substitutional Si on the Al site at the Al3Sc(111)/Ru(0001) coincidence interface (area per solute 0.87 nm², surface cell ratio 3:13, relative rotation 16.1°, residual Ru strain 2.7% / 2.7%) was studied in r²SCAN (remark: not checked against measurements; an idealized interface, with no sites tried inside the Ru; the conductor would break within itself first), where its free-surface segregation energy from a substitutional site in bulk Al3Sc (negative if bound) (solute on the Ru fracture surface) equals -0.40 eV.
S substituting for Sc at the coincidence interface of Al3Sc(111) with Ti-terminated TiN(111) (one solute atom per 0.87 nm², matched at 1:4 surface cells, rotated by 0°, TiN strained by -3.4% and -3.4%) was studied in r²SCAN (remark: not checked against measurements; an idealized interface, with no sites tried inside the TiN; the conductor would break within itself first), where its free surface segregation energy, bulk Al3Sc substitutional site → Al3Sc fracture surface (negative when surface-bound) equals -2.15 eV.
Sc substituting for Al at the metastable form of the coincidence interface of Al3Sc(111) with N-terminated wurtzite AlN(000-1) (Γ = 1/1.16 nm⁻² (antisite atoms), 4:13 surface-cell registry, azimuthal rotation 13.9°, AlN strained 3.2% and 3.2%) was studied in r²SCAN (remark: not checked against measurements; an idealized interface, with no sites tried inside the AlN; the clean interface may be only metastable; the fracture surfaces are metastable; a lower, rearranged form isn't counted; the conductor would break within itself first), where its free-surface segregation energy in Al3Sc, antisite on the Al3Sc fracture surface, referenced to a bulk substitutional site (negative if bound) equals -1.77 eV.
Within r²SCAN, Si substituting for Al at the coincidence interface of Al3Sc(111) with Ta-terminated WC-type TaN(0001) (one solute atom per 0.87 nm², matched at 1:4 surface cells, rotated by 0°, TaN strained by -1.6% and -1.6%) (remark: not checked against measurements; an idealized interface, with no sites tried inside the TaN; the host has moments that may be an artifact; the conductor would break within itself first) is found to have a free surface segregation energy, bulk Al3Sc substitutional site → Al3Sc fracture surface (negative when surface-bound) of -0.55 eV.